DFT results

amorphous InGaZnO4, Zn atom (bonded to 4 O; to 5 O without the defect; 3.88 Å from the defect) at an O vacancy (charge +2; the missing O was bonded to 1 In, 1 Ga and 1 Zn; nearest metals In at 2.2 Å, Ga at 2.4 Å, Zn at 2.7 Å, Zn at 2.8 Å and In at 3.2 Å) / LAK on r2SCAN geometries (remark: such values missed their lab check; a learned potential made the glass) / ⁶⁷Zn quadrupole coupling C_Q (eQV_zz/h): 32.1 MHz